{"formula": "2D heterojunction of monolayer SnS2 and polar α-In2Se3-structured monolayer Al2Se3", "case": "1×1 on 1×1 supercell, polar layer strained to match, on reversing its polarization from pointing away from SnS2 to pointing toward it", "xc": "r2SCAN+rVV10", "remark": "not checked against measurements; rough, as the gap is nearly or fully closed", "energy difference per unit area (final minus initial) [meV/Å^2]": -0.22, "Δ[φ(vacuum above) − φ(vacuum below)] [V]": 3.492, "change in the valence band discontinuity ΔEv (SnS2 minus polar layer) [eV]": -1.492, "ΔCBO (SnS2 CBM − polar-layer CBM) [eV]": -1.503, "change in the interlayer electrostatic potential offset (mean over SnS2 atoms minus mean over polar-layer atoms) [V]": 1.507}
{"formula": "non-crystalline HfO2 confined between the (001) faces of two Ti3AlC electrodes", "case": "O atom (bonded to 4 Hf at 2.03 to 2.81 Å; 3.4 Å from the defect's centre; 4.5 Å into the amorphous HfO2 from the electrode's outer plane) at N on O's site (1.6 Å into the amorphous HfO2 from the electrode's outer plane) in a stack", "xc": "LAK ΔSCF on r2SCAN geometries", "remark": "atoms' shifts narrowly missed their lab check; one small model of the interface; the stack's own moments are left out; the oxide's binding energies are probably too high", "O 1s CEBE (zero at EF, scale calibrated to one measured line) [eV]": 530.88}
{"formula": "hexagonal lanthanum(III) oxide", "case": "nitrogen-on-oxygen substitution, μ_tot(q = +6) = 1 μB, μ_tot(q = +5) = 0 μB, q = +5 in a metastable atomic configuration", "xc": "DD-r2SCAN", "remark": "it has rearranged away from the named sites; one charge is never the lowest (negative U); an unsure charge correction", "mass-weighted displacement ΔQ between charge states +6 and +5 [amu^½ Å]": 3.13, "maximum atomic displacement between charge states +6 and +5 [Å]": 0.15}
{"formula": "reaction SiH2Cl2* → SiHCl2* + H* on Si-terminated CoSi2(111) precovered with 2.7 Me-amd per nm²", "case": "1.49 nm² cell, Me-amd: N,N'-dimethylacetamidinate", "xc": "RPBE//rev-vdW-DF2", "remark": "the layer has a lower arrangement that the search missed; any barrier to entering the layer is left out", "transition-state energy relative to the gas-phase reactant [eV]": 0.78}
{"formula": "S-decorated O vacancy near the interface of amorphous Al2O3 on amorphous InGaZnO4", "case": "depth in a-Al2O3 = 5.1 Å, relative to interface 1", "xc": "HSE06", "remark": "one site in one model; the passivant doesn't stay bonded at the defect; the defect moves or rebonds away from this site; includes a wider rearrangement of the stack; an unsure charge correction; this method missed its lab check", "thermodynamic transition level ε(+6/+4) relative to the valence band maximum of amorphous InGaZnO4 [eV]": 1.24}
{"formula": "amorphous In-Ga oxide (In:Ga = 1:1)", "case": "O atom (bonded to 3 Ga at 1.84 to 1.98 Å), defect-free, quenched sample 7", "xc": "LAK on r2SCAN geometries", "remark": "such values missed their lab check; a learned potential made the glass", "nuclear quadrupole coupling constant C_Q of ¹⁷O [MHz]": 4.29}
{"formula": "Ga-Zn-O in the amorphous phase (Ga:Zn at. ratio 1:2)", "case": "O atom (bonded to 4 Zn; 3.25 Å from the defect) at interstitial H (charge +1; as a hydroxyl; nearest metals Ga at 2.4 Å, Zn at 2.5 Å, Zn at 2.6 Å, Zn at 2.8 Å and Ga at 2.9 Å)", "xc": "r²SCAN", "remark": "such values missed their lab check; a learned potential made the glass; includes a lasting rearrangement of the glass", "nuclear quadrupole coupling constant C_Q of ¹⁷O [MHz]": 1.82, "asymmetry parameter η of the electric field gradient tensor": 0.31}
{"formula": "initially clean Ge(100)-p(2×2) (asymmetric dimers) with 6.3 Cl/nm² added", "case": "recoil ejection of GeCl from the surface, single trajectory, recoil energy 6.591 eV, whole GeCl group kicked along the outward surface normal, 3 Ge–Ge bonds to the surface, group's Ge atom 2.03 Å below the topmost atom, 1.28 nm² cell, 0 K", "xc": "r2SCAN molecular dynamics", "surface-normal KE of GeCl at 15.8 fs [eV]": 5.78, "surface-normal KE of GeCl at 32.64 fs [eV]": 4.13, "surface-normal KE of GeCl at 51.77 fs [eV]": 2.90, "surface-normal KE of GeCl at 78.95 fs [eV]": 2.25, "surface-normal KE of GeCl at 105.03 fs [eV]": 1.83, "surface-normal KE of GeCl at 131.23 fs [eV]": 1.45}
{"formula": "molybdenum disilicide (MoSi2)", "sg": "I4/mmm, No. 139", "case": "silicon self-interstitial", "xc": "PBEsol", "remark": "the same calculation in r2SCAN missed its lab check on diffusion in compounds; may not be converged with the cell's size", "sum of defect formation energy and basal-plane migration barrier, stoichiometric crystal at 300 °C [eV]": 5.52}
{"formula": "amorphous In2O3", "case": "O atom (bonded to 3 In; 2.71 Å from the defect) at an O vacancy holding one H (charge -1; as H on metal; the missing O was bonded to 4 In; nearest metals In at 1.9 Å, In at 2.2 Å, In at 2.4 Å, In at 2.4 Å and In at 3.4 Å)", "xc": "r²SCAN", "remark": "such values missed their lab check; a learned potential made the glass; it may ionize in a larger cell; metals trap two of the electrons, and in HSE06 such forms are almost never as stable as charge +1; includes a lasting rearrangement of the glass", "nuclear quadrupole coupling constant C_Q of ¹⁷O [MHz]": 4.94, "asymmetry parameter η of the electric field gradient tensor": 0.41}
{"formula": "α-cristobalite SiO2(101) surface with 4.9 single silanol groups/nm²", "case": "reaction Ge-O-H* + SiMe3(NMe2) → Ge-O-SiMe3* + HNMe2 (next cycle's ligand exchange; following O-H* + GeCl4 → O-GeCl3* + HCl and then O-GeCl3* + H2O → O-GeCl2(OH)* + HCl and then O-GeCl2(OH)* + H2O → O-GeCl(OH)2* + HCl and then O-GeCl(OH)2* + H2O → O-Ge(OH)3* + HCl; the grafted Ge is bonded to one O of the surface), calculated in a cell of 1.63 square nanometers", "xc": "HSE06-D3(BJ)//r2SCAN+rVV10", "remark": "r2SCAN+rVV10 missed its lab check on barriers", "intrinsic activation energy (adsorbed state to transition state) [eV]": 0.66, "ΔETS (vs. separated reactants) [eV]": -0.32, "reverse barrier from the adsorbed products [eV]": 1.03}
{"formula": "hydroxylated m-ZrO2(-111) slab with 4.5 bridge-bonded OH per nm² of surface", "case": "surface O atom (bonded to H and Zr, and to Al of the adsorbate; 0.9 Å above the adsorbate-free surface's top heavy atom) beside intact adsorbed AlEt3, surface concentration Γ = 0.75 nm⁻²", "xc": "r2SCAN+rVV10", "remark": "a bond of the surface opens", "O–H bond length [Å]": 0.96, "O–Zr bond length [Å]": 2.18, "r(O_surf–Al_ads) [Å]": 1.87}
{"formula": "a-In–Ga–Zn–O with cation ratio In:Ga:Zn = 1:3:2", "case": "O atom (bonded to 2 Ga and 1 Zn; 2.78 Å from the defect) at an O vacancy holding two H (charge +2; as one H on metal and a hydroxyl; the missing O was bonded to 1 Ga and 3 Zn; nearest metals Zn at 1.8 Å, Zn at 1.9 Å, Ga at 2.2 Å, Zn at 2.9 Å and Ga at 3.3 Å)", "xc": "r²SCAN", "remark": "such values missed their lab check; a learned potential made the glass", "nuclear quadrupole coupling constant C_Q of ¹⁷O [MHz]": 6.09, "asymmetry parameter η of the electric field gradient tensor": 0.40}
{"formula": "tungsten disilicide (WSi2)", "sg": "I4/mmm, No. 139", "case": "germanium diffusion via vacancies, substitutional on the Si site, paired with a Si vacancy, chemical potentials limited by the elemental phases or spontaneous vacancy formation, competing compounds neglected", "xc": "PBEsol on r2SCAN geometries", "remark": "the same calculation in r2SCAN missed its lab check; may not be converged with the cell's size; diffusion in real samples may be far faster", "Ea for diffusion, equilibrium cv, W-rich [eV]": 2.25, "Ea for diffusion, equilibrium cv, Si-rich [eV]": 2.92}
{"formula": "O at the Σ9 (114)[1-10] symmetric tilt grain boundary in fcc Rh", "case": "interstitial, 0.82 solute atoms per nm²", "xc": "r²SCAN", "minimum O-Rh distance [Å]": 1.94, "Bader charge on the oxygen solute [e]": -0.86, "expansion normal to the boundary relative to the clean boundary [Å]": 0.07}
{"formula": "hydroxylated α-Al2O3(0001) surface with 15.3 bridging OH groups per nm²", "case": "O atom (in C4H10AlO4; bonded to C and Al; accepting an H bond from O) of the adsorbed product of the step O-AlMe(OiPr)* + O3 → O-Al(OiPr)(OOOMe)* (earlier: AlMe2(OiPr) monomer binds at O-H and loses Me as CH4), surface concentration Γ = 0.73 nm⁻²", "xc": "r2SCAN on r2SCAN+rVV10 geometries", "remark": "the product may have lower forms", "ground-state partial charge on O from Bader analysis [e]": -1.36, "Bader charge of O with the core hole (hole charge included) [e]": -0.77, "Bader electrons gained by the adsorbate upon core-hole creation (overestimates the charge transfer)": 0.12}
{"formula": "Al(CH3)3 adsorbed on Al/Sc-terminated Al3Sc(111) precovered with 2.5 Me-amd per nm²", "case": "2.03 nm² cell, Me-amd: N,N'-dimethylacetamidinate", "xc": "r2SCAN+rVV10//rev-vdW-DF2", "remark": "the same calculation in rev-vdW-DF2 missed its lab check on clean surfaces; the layer rearranges into a higher form than its reference, and a lower one may exist; the clean surface's cell may differ in width", "ΔE_ads relative to the clean surface (positive = weaker adsorption) [eV]": 0.07}
{"formula": "N2 on amorphous HfO2 bearing 6.7 nm⁻² F", "case": "molecular adsorbate, areal density 0.84 nm⁻²", "xc": "rev-vdW-DF2//r2SCAN+rVV10", "remark": "not checked against measurements; one small patch, and a learned potential made the glass; the surface is metastable, as it has a lower form", "Ead (negative values indicate attraction to the surface) [eV]": -0.33}
{"formula": "substitutional C on an O site with added H near the amorphous HfO2/amorphous InGa3Zn2O8 interface", "case": "depth in a-InGa3Zn2O8 = 6.8 Å, relative to interface 2", "xc": "r²SCAN", "remark": "one site in one model; the defect moves or rebonds away from this site; an unsure charge correction; the passivant doesn't stay bonded at the defect; includes a wider rearrangement of the stack; not checked against measurements", "binding energy Eb referenced to an isolated H atom, positive for a bound state, for the Fermi level at the valence band maximum of amorphous InGa3Zn2O8 [eV]": 4.42, "energy required to remove the H atom to a free atom, with the Fermi level at midgap of amorphous InGa3Zn2O8 [eV]": 3.57, "detachment energy of hydrogen as a free atom when the Fermi level lies at the conduction band edge of amorphous InGa3Zn2O8 [eV]": 2.71}
{"formula": "Cl-passivated 2×1 Si(100) surface with each dimer atom capped by a single Cl", "case": "one impact of a neutral 5 eV Cl atom, impinging normally, impact parameters 1.91 Å (Si, 1.2 Å below the top) and 0.14 Å (Si, 2.5 Å below the top), slab 0 K", "xc": "PBEsol on r2SCAN geometries", "remark": "not checked against measurements; one trajectory, not a mean", "post-impact energy change, relaxed slab holding the Cl plus departed species at rest, referenced to the pristine slab plus free projectile [eV]": -1.74}
{"formula": "clean W(110)", "case": "C atom (in CH3; bonded to 3 H, and to 3 W of the surface) of the adsorbed product of the step GaMe3 → GaMe2* + Me*, surface concentration Γ = 0.88 nm⁻²", "xc": "RPBE ΔSCF on r2SCAN+rVV10 geometries", "remark": "its lab check passed, but had no case like this; the product may have lower forms", "BE(C 1s) relative to the Fermi edge with single-line experimental calibration [eV]": 284.51}
{"formula": "aqueous species Hf(HPO4)(OH)(H2O)4⁺", "case": "pentagonal bipyramidal, singlet, ligand bound by 2 phosphoryl O, protonated at phosphoryl O; ligand, in any protonation state: phosphate", "xc": "B3LYP-D4/C-PCM with no outer waters", "highest vibrational wavenumber in the harmonic approximation [cm^-1]": 3906}
{"formula": "dissociation (CH3)3CNH2* → CH3C(CH2)(CH3)NH2* + H* on the Mo(110) surface precovered with 1.1 toluene molecules per nm²", "case": "1.75 nm² of surface per periodic cell", "xc": "r2SCAN+rVV10//rev-vdW-DF2", "remark": "the same calculation in rev-vdW-DF2 missed its lab check on clean surfaces' barriers", "activation energy from the adsorbed reactant [eV]": 0.69}
{"formula": "gas-phase ion-pair formation e⁻ + ZrF(NMe2)2 → ZrF(NMe2)⁻ + NMe2⁺ (rearranged) + e⁻", "xc": "ωB97M-V//ωB97X-D3(BJ)", "remark": "not checked against measurements", "thermochemical threshold at 0 K [eV]": 9.05}
{"formula": "Ti-substituted 4H-SiC (P63mc, 6.25% of C atoms replaced, dopant density 3.0×10²¹ cm⁻³)", "case": "ordered array of neutral impurities on quasi-cubic (k) sites, 4 nearest-neighbor Si, pure host's r2SCAN lattice, local symmetry C1h, spin-orbit coupling neglected", "xc": "r²SCAN", "remark": "not checked against measurements; the structure may be peculiar to so small a cell; the conduction band edge is ill-defined", "doping-induced energy shift of the bottom level of the split CB edge manifold [eV]": -1.132, "CB-edge spectral weight in the lowest split level [%]": 10, "doping-induced energy shift of the second level from the bottom of the split CB edge manifold [eV]": -0.185, "spectral weight carried by the second-lowest level arising from the conduction-band-edge splitting [%]": 21, "shift ΔE of the third-lowest CBM-derived level upon doping [eV]": -0.070, "spectral weight of the third-lowest level of the split bottom of the conduction band [%]": 16}
{"formula": "niobium mononitride (NbN)", "sg": "P-6m2, No. 187", "case": "tantalum diffusion via vacancies, replacing niobium, with a niobium-site vacancy as its partner", "xc": "r²SCAN", "tantalum Bader net charge in the minimum-energy state [e]": 1.79, "m_Ta, lowest-energy state [μ_B]": 0, "relaxation volume in the lowest-energy state [Å³]": -4.9, "closest Ta-N contact in the lowest-energy structure [Å]": 2.14}
{"formula": "hydrogen-passivated silicon (110) surface", "case": "neutral Ga atom on Si's site, calculated in a cell of 1.25 square nanometers", "xc": "r2SCAN+rVV10", "remark": "this method missed its lab check", "segregation energy from the sixth atomic layer to the top atomic layer (negative if favourable) [eV]": 0.41, "segregation energy from the sixth atomic layer to the second atomic layer (negative if favourable) [eV]": 0.08, "segregation energy from the sixth atomic layer to the third atomic layer (negative if favourable) [eV]": 0.03, "segregation energy from the sixth atomic layer to the fourth atomic layer (negative if favourable) [eV]": 0.00, "segregation energy from the sixth atomic layer to the top atomic layer, with that site's H gone to the gas as ½ H2 (negative if favourable) [eV]": -0.13}
{"formula": "copper (Cu)", "sg": "Fm-3m, No. 225", "case": "cleavage along a (100) plane doped with Mn at Cu sites, Mn coverage 3.92 atoms nm⁻² or 1 per 4 primitive 1×1 cells, no net cell charge, cleavage through a 1.79 Å interlayer gap", "xc": "r²SCAN", "remark": "not checked against measurements", "energy per unit cross-sectional area to cleave into two relaxed surfaces [J/m²]": 3.39}
{"formula": "the aqueous oxidation of the In-P bond of In(OH)2(H2O)-PH2 (a cluster model of InP) by H2O2", "case": "3 further explicit waters, etchant at 1 mol/L, multistep oxidation", "xc": "ωB97M-V/C-PCM//B3LYP-D4", "remark": "this method missed its lab check; includes the metal's uptake of water; the metal may hold too few waters", "Gibbs free energy of TS2 (In–O bond formation) relative to the separated reactants at 25 °C [kJ mol⁻¹]": -319.9, "Gibbs energy of the second intermediate relative to the separated reactants (with the bond whole and a new group other than water on the metal after the oxidant has split, 25 °C) [kJ/mol]": -328.8, "free energy of TS3 with respect to the isolated reactants at 25 °C for In–O bond formation with 2 hydrogen transfers [kJ mol⁻¹]": -294.2}
{"formula": "the aqueous cleavage of the Si-Si bond of SiF3-SiH2SiH3 (a cluster model of silicon) by F⁻", "case": "3 further explicit waters, etchant at 1 mol/L, an alternative to the lowest path found, associative path", "xc": "ωB97M-V/SMD//B3LYP-D4", "remark": "this method missed its lab check; rough, as a constrained structure stands in for a saddle", "Gibbs free energy of activation ΔG‡ at 25 °C for the greatest climb from the reactants or any previously reached minimum [kJ mol⁻¹]": 76.3}
{"formula": "monoclinic gallia", "case": "complex of a magnesium-on-gallium substitution and a chlorine-on-oxygen substitution, charge 0, on the Ga site with 6 O at 1.94 to 2.07 Å and the O site with 3 Ga at 1.84 to 1.94 Å, atom: Mg with 5 O at 1.96 to 2.14 Å and 1 Cl at 2.40 Å, part of the defect", "xc": "PBEsol ΔSCF on r2SCAN geometries", "remark": "such values missed their lab check, which had only other elements; the frozen core may make Mg's shifts 10 to 20% too large", "ΔEB(Mg 2p) relative to Mg_Ga (q = -1) [eV]": 0.63}
{"formula": "gaseous Ni(Me-amd)2⁻", "case": "doublet, anion of: bis(N,N'-dimethylacetamidinato)nickel", "xc": "ωB97X-D3(BJ)", "center-to-ligand d_min(Ni–N) [Å]": 1.988, "maximum centre-to-ligand Ni–N distance [Å]": 2.390, "smallest angle subtended at nickel by two bonded nitrogen atoms [°]": 61, "largest nitrogen–nickel–nitrogen bond angle [°]": 180}